DFT results

LAK ΔSCF on r2SCAN geometries predicts that an In atom (with a share of the trapped electrons; neighbours O at 2.11, 2.13 and 2.41 Å; nearest metal Zn at 2.61 Å; 4.38 Å from the defect) at interstitial H (charge -1; as a hydroxyl; nearest metals Zn at 2.5 Å, Zn at 2.5 Å, Zn at 2.7 Å, Zn at 3.2 Å and Zn at 3.6 Å) in amorphous InGaZnO4 of low density (5.53 g/cm³) (remark: not checked against measurements; a learned potential made the glass; it may ionize in a larger cell; metals trap two of the electrons, and in HSE06 such forms are almost never as stable as charge +1; includes a lasting rearrangement of the glass; without the cell's charged background, about 0.2 eV higher per unit of positive charge) has an In 3d core-level binding energy shift relative to the In average in the defect-free film of -0.80 eV.
LAK ΔSCF on r2SCAN geometries predicts that an In atom (neighbours O at 2.10, 2.11, 2.20 and 2.21 Å; H at 1.82 Å; nearest metal In at 3.24 Å; 1.82 Å from the defect) at an O vacancy holding one H (charge +1; as H on metal; the missing O was bonded to 1 In and 3 Zn; nearest metals Zn at 2.0 Å, Zn at 2.1 Å, Zn at 2.4 Å, In at 2.5 Å and In at 3.0 Å) in amorphous InGaZnO_x (In/Ga/Zn molar ratio 3/1/1) (remark: not checked against measurements; a learned potential made the glass; without the cell's charged background, about 0.2 eV higher per unit of positive charge) has an In 3d core-level binding energy shift relative to the In average in the defect-free film of 0.22 eV.
HSE06 ΔSCF predicts that an In atom (bonded to 5 O at 2.05 to 2.26 Å; 2.8 Å from the defect's centre; 2.4 Å into the amorphous In2O3 from the interface) at an O vacancy with added NH (charge +4; 1.3 Å into the amorphous In2O3 from the interface) in a stack of all-amorphous HfO$_{2}$-on-In$_{2}$O$_{3}$ stack (remark: atoms' shifts narrowly missed their lab check; one small model of the interface; includes a wider rearrangement of the stack; atoms move off their sites; the passivant doesn't stay bonded at the defect) has a core-level shift (CLS) of In 3d from its mean binding energy inside the pristine (defect-free) amorphous In$_{2}$O$_{3}$ of 0.52 eV.
HSE06 ΔSCF on r2SCAN geometries gives an In atom (with a share of the trapped electrons; neighbours O at 2.09, 2.18, 2.25 and 2.35 Å; nearest metal In at 2.94 Å; 1.82 Å from the defect) at an O vacancy (charge 0; the missing O was bonded to 2 In and 1 Ga; nearest metals In at 1.6 Å, In at 1.8 Å, Ga at 2.8 Å, In at 3.2 Å and In at 3.9 Å) in amorphous In-Ga-Zn oxide (In:Ga:Zn = 4:1:1) (remark: not checked against measurements; a learned potential made the glass; includes a lasting rearrangement of the glass) an In 3d core-level binding energy shift relative to the In average in the defect-free film of -0.64 eV.
HSE06 ΔSCF on r2SCAN geometries gives an In atom (with a share of the trapped electrons; neighbours O at 2.19, 2.23, 2.27, 2.34 and 2.53 Å; nearest metal In at 2.77 Å; 3.47 Å from the defect) at interstitial H (charge -1; as a hydroxyl; nearest metals In at 2.5 Å, In at 2.6 Å, In at 2.8 Å, In at 2.8 Å and Zn at 3.4 Å) in amorphous In-Ga-Zn oxide (In:Ga:Zn = 10:1:1) (remark: not checked against measurements; a learned potential made the glass; it may ionize in a larger cell; metals trap two of the electrons, and in HSE06 such forms are almost never as stable as charge +1; without the cell's charged background, about 0.2 eV higher per unit of positive charge) an In 3d core-level binding energy shift relative to the In average in the defect-free film of -0.52 eV.
r2SCAN ΔSCF predicts that an In atom (neighbours O at 2.05, 2.09, 2.16, 2.22 and 2.23 Å; nearest metal In at 3.29 Å; 1.92 Å from the defect) at an O vacancy (charge +2; the missing O was bonded to 3 In; nearest metals In at 1.9 Å, In at 2.3 Å, In at 2.4 Å, In at 3.1 Å and Ga at 3.2 Å) in a-In-Ga-O (cation ratio In:Ga = 1:1) (remark: not checked against measurements; a learned potential made the glass; without the cell's charged background, about 0.2 eV higher per unit of positive charge) has an In 3d core-level binding energy shift relative to the In average in the defect-free film of 0.16 eV.
HSE06 ΔSCF on r2SCAN geometries gives Zn on In's site next to interstitial H in bixbyite In2O3 (Ia-3) (charge 0, on the In site with 6 O at 2.13 to 2.23 Å, atom: In with 6 O at 2.12 to 2.50 Å, 3.4 Å from the defect) (remark: such values missed their lab check, which had only other elements) a ΔE$_{B}$(In 3d) relative to the same site in the perfect lattice of 0.25 eV and an In 3d core-level binding energy shift relative to the average over In sites in the perfect crystal of 0.26 eV.
r2SCAN ΔSCF gives an In atom (with a share of the trapped electrons; neighbours O at 2.08, 2.22, 2.28 and 2.59 Å; nearest metal In at 2.84 Å; 2.0 Å from the defect) at an O vacancy (charge 0; the missing O was bonded to 3 In and 1 Ga; nearest metals In at 2.0 Å, In at 2.1 Å, In at 2.3 Å, Ga at 2.6 Å and In at 3.5 Å) in amorphous InGaZnO_x (In/Ga/Zn molar ratio 5/1/3) (remark: not checked against measurements; a learned potential made the glass; it may ionize in a larger cell) an In 3d core-level binding energy shift relative to the In average in the defect-free film of -0.39 eV.
LAK ΔSCF on r2SCAN geometries gives an In atom (with a share of the trapped electrons; neighbours O at 2.15, 2.16, 2.16, 2.27 and 2.52 Å; nearest metal In at 3.09 Å; 1.73 Å from the defect) at an O vacancy (charge 0; the missing O was bonded to 3 In and 1 Zn; nearest metals In at 1.7 Å, In at 2.1 Å, Zn at 2.4 Å, In at 2.7 Å and Zn at 3.1 Å) in amorphous InGaZnO_x (In/Ga/Zn molar ratio 4/2/3) (remark: not checked against measurements; a learned potential made the glass; it may ionize in a larger cell) an In 3d core-level binding energy shift relative to the In average in the defect-free film of -0.69 eV.
LAK ΔSCF on r2SCAN geometries predicts that an In atom (neighbours O at 2.11, 2.15, 2.26 and 2.28 Å; H at 1.76 Å; nearest metal Zn at 3.00 Å; 1.76 Å from the defect) at an O vacancy holding one H (charge +1; as H on metal; the missing O was bonded to 3 In and 1 Zn; nearest metals In at 2.0 Å, In at 2.3 Å, In at 2.5 Å, Zn at 2.6 Å and Zn at 2.6 Å) in a-In-Zn-O (cation ratio In:Zn = 1:1) (remark: not checked against measurements; a learned potential made the glass; without the cell's charged background, about 0.2 eV higher per unit of positive charge) has an In 3d core-level binding energy shift relative to the In average in the defect-free film of -0.01 eV.
HSE06 ΔSCF on r2SCAN geometries predicts that an In atom (with a share of the trapped electrons; neighbours O at 2.10, 2.10, 2.11 and 2.11 Å; nearest metal Zn at 2.95 Å; 2.48 Å from the defect) at an O vacancy (charge 0; the missing O was bonded to 2 In and 2 Zn; nearest metals In at 1.7 Å, Zn at 2.3 Å, In at 2.5 Å, Zn at 2.6 Å and Zn at 3.1 Å) in a-In-Zn-O (cation ratio In:Zn = 1:3) (remark: not checked against measurements; a learned potential made the glass; it may ionize in a larger cell; includes a lasting rearrangement of the glass) has an In 3d core-level binding energy shift relative to the In average in the defect-free film of 0.10 eV.
r2SCAN ΔSCF predicts that an In atom (neighbours O at 2.12, 2.13, 2.13, 2.14, 2.34 and 2.61 Å; nearest metal Ga at 3.18 Å) in amorphous In-Ga-Zn oxide (In:Ga:Zn = 2:2:1) (defect-free, quenched sample 1) (remark: not checked against measurements; a learned potential made the glass) has an In 3d core-level binding energy shift relative to the In average in the defect-free film of 0.22 eV.
LAK ΔSCF on r2SCAN geometries predicts that an In atom (with a share of the trapped electrons; neighbours O at 2.14, 2.14 and 2.29 Å; nearest metal Zn at 2.63 Å; 3.89 Å from the defect) at interstitial H (charge -1; as a hydroxyl; nearest metals Zn at 2.3 Å, Zn at 2.4 Å, In at 2.5 Å, Zn at 2.8 Å and Zn at 3.1 Å) in amorphous In-Ga-Zn oxide (In:Ga:Zn = 1:1:2) (remark: not checked against measurements; a learned potential made the glass; metals trap two of the electrons, and in HSE06 such forms are almost never as stable as charge +1; without the cell's charged background, about 0.2 eV higher per unit of positive charge) has an In 3d core-level binding energy shift relative to the In average in the defect-free film of -0.24 eV.
LAK ΔSCF on r2SCAN geometries predicts that a metal with a share of the trapped electrons at an O vacancy holding one H (charge -1; with two electrons trapped on metals) in a-In-Zn-O (cation ratio In:Zn = 1:2) (remark: not checked against measurements; a learned potential made the glass; without the cell's charged background, about 0.2 eV higher per unit of positive charge; most sites may ionize in a larger cell; most sites are probably less stable than at charge +1) has an In 3d binding energy minus its mean value in the defect-free film (averaged over 7 In sites) of -0.42 eV, an In 3d XPS binding-energy shift from the element's average in the defect-free film (lowest of 7 sites occupied by In) of -0.71 eV and an In 3d chemical shift with respect to the average In 3d binding energy in the defect-free film, highest of 7 sites where that atom is indium of -0.03 eV.
HSE06 ΔSCF predicts that an In atom (bonded to 5 O at 2.08 to 2.24 Å; 6.5 Å into the amorphous InGaZnO4 from the interface) in a stack of amorphous InGaZnO$_{4}$ capped with amorphous SiO$_{2}$ (model no. 2) (remark: atoms' shifts narrowly missed their lab check; one small model of the interface) has an In 3d BE shift (reference: mean peak position inside the amorphous InGaZnO$_{4}$ film) of -0.20 eV.
HSE06 ΔSCF on r2SCAN geometries gives an In atom (neighbours O at 2.06, 2.09, 2.12 and 2.30 Å; H at 1.85 Å; nearest metal Ga at 3.11 Å; 1.85 Å from the defect) at an O vacancy holding two H (charge 0; as two H on metals; the missing O was bonded to 4 In; nearest metals In at 1.9 Å, In at 2.4 Å, In at 2.6 Å, In at 3.5 Å and In at 3.6 Å) in amorphous InGaZnO_x (In/Ga/Zn molar ratio 2/1/1) (remark: not checked against measurements; a learned potential made the glass; includes a lasting rearrangement of the glass) an In 3d core-level binding energy shift relative to the In average in the defect-free film of 0.13 eV.
r2SCAN ΔSCF predicts that an In atom (neighbours O at 2.11, 2.13, 2.16, 2.19 and 2.21 Å; nearest metal Zn at 3.17 Å; 2.5 Å from the defect) at interstitial H (charge +1; as a hydroxyl; nearest metals Zn at 2.5 Å, In at 2.5 Å, Ga at 2.6 Å, Zn at 2.7 Å and Zn at 3.0 Å) in amorphous InGaZnO_x (In/Ga/Zn molar ratio 5/1/6) (remark: not checked against measurements; a learned potential made the glass; includes a lasting rearrangement of the glass; without the cell's charged background, about 0.2 eV higher per unit of positive charge) has an In 3d core-level binding energy shift relative to the In average in the defect-free film of 0.53 eV.
LAK ΔSCF on r2SCAN geometries gives an In atom (with a share of the trapped electrons; neighbours O at 2.08, 2.20, 2.21 and 2.28 Å; nearest metal Zn at 2.98 Å; 2.12 Å from the defect) at an O vacancy (charge 0; the missing O was bonded to 4 In; nearest metals In at 2.0 Å, In at 2.1 Å, In at 2.3 Å, In at 2.4 Å and In at 3.5 Å) in amorphous In-Zn oxide (In:Zn = 5:1) (remark: not checked against measurements; a learned potential made the glass; it may ionize in a larger cell) an In 3d core-level binding energy shift relative to the In average in the defect-free film of -0.67 eV.
PBEsol ΔSCF on r2SCAN geometries predicts that P$_{\mathrm{i}}$ in zincblende indium(III) phosphide (charge +1, atom: In with 3 P at 2.45 to 2.48 Å, part of the defect) (remark: such values missed their lab check, which had only other elements; one k-point can split like atoms by about 0.3 eV) has an In 3d core-level shift relative to the perfect crystal of 0.51 eV.
HSE06 ΔSCF gives an In atom (bonded to 5 O at 2.00 to 2.43 Å; 2.1 Å from the defect's centre; 1.1 Å into the amorphous InGaZnO4 from the interface) at an O vacancy (charge +2; 0.4 Å into the amorphous Al2O3 from the interface) in a stack of all-amorphous Al$_{2}$O$_{3}$-on-InGaZnO$_{4}$ stack (remark: atoms' shifts narrowly missed their lab check; one small model of the interface; includes a wider rearrangement of the stack; atoms move off their sites) an E$_{B}$(In 3d, with defect) − E$_{B}$(In 3d, same atom without defect) of 0.00 eV.
r2SCAN ΔSCF gives an In atom (neighbours O at 2.10, 2.14, 2.15 and 2.29 Å; H at 1.85 Å; nearest metal Ga at 3.08 Å; 1.85 Å from the defect) at an O vacancy holding one H (charge +1; as H on metal; the missing O was bonded to 2 In and 2 Ga; nearest metals Ga at 1.8 Å, Ga at 2.2 Å, In at 2.3 Å, In at 2.7 Å and Ga at 3.5 Å) in a-In-Ga-O (cation ratio In:Ga = 1:2) (remark: not checked against measurements; a learned potential made the glass; includes a lasting rearrangement of the glass; without the cell's charged background, about 0.2 eV higher per unit of positive charge) an In 3d core-level binding energy shift relative to the In average in the defect-free film of 0.18 eV.
r2SCAN ΔSCF on HSE06 geometries gives an In atom (bonded to 5 O at 2.03 to 2.31 Å; 3.1 Å from the defect's centre; 2.4 Å into the amorphous InGa3Zn2O8 from the interface) at an O vacancy with added 2 H (charge +4; 0.7 Å into the amorphous InGa3Zn2O8 from the interface) in a stack of all-amorphous Al$_{2}$O$_{3}$-on-InGa$_{3}$Zn$_{2}$O$_{8}$ stack (remark: atoms' shifts narrowly missed their lab check; one small model of the interface; includes a wider rearrangement of the stack; the passivant doesn't stay bonded at the defect) a core-level shift (CLS) of In 3d from its mean binding energy inside the pristine (defect-free) amorphous InGa$_{3}$Zn$_{2}$O$_{8}$ of 0.89 eV.
LAK ΔSCF on r2SCAN geometries gives an In atom (neighbours O at 2.01, 2.06, 2.16 and 2.22 Å; nearest metal Zn at 3.02 Å; 2.54 Å from the defect) at an O vacancy (charge +2; the missing O was bonded to 3 In; nearest metals In at 2.5 Å, In at 2.5 Å, In at 2.5 Å, In at 3.3 Å and Zn at 3.4 Å) in amorphous InGaZnO_x (In/Ga/Zn molar ratio 2/1/2) (remark: not checked against measurements; a learned potential made the glass; includes a lasting rearrangement of the glass; without the cell's charged background, about 0.2 eV higher per unit of positive charge) an In 3d core-level binding energy shift relative to the In average in the defect-free film of 0.71 eV.
r2SCAN ΔSCF gives an In atom (with a share of the trapped electrons; neighbours O at 2.18, 2.22, 2.28 and 2.28 Å; nearest metal Zn at 2.94 Å; 2.71 Å from the defect) at interstitial H (charge -1; as a hydroxyl; nearest metals Zn at 2.4 Å, Zn at 2.4 Å, Zn at 2.6 Å, Zn at 2.7 Å and In at 2.7 Å) in amorphous InGaZnO_x (In/Ga/Zn molar ratio 1/3/6) (remark: not checked against measurements; a learned potential made the glass; it may ionize in a larger cell; metals trap two of the electrons, and in HSE06 such forms are almost never as stable as charge +1; without the cell's charged background, about 0.2 eV higher per unit of positive charge) an In 3d core-level binding energy shift relative to the In average in the defect-free film of -0.74 eV.